Simulation summary

## CoNiGeSi (space group P2<sub>1</sub>/m), -1.5% biaxial strain parallel to (001)
GGA-PBEsol results
atomic volume: 12.1 Å³ per atom

## Ge<sub>3</sub>Si<sub>2</sub> (space group R3m), -2.4% biaxial strain parallel to (0001)
PET-OMAD-S (machine-learned potential) results
atomic volume: 20.8 Å³ per atom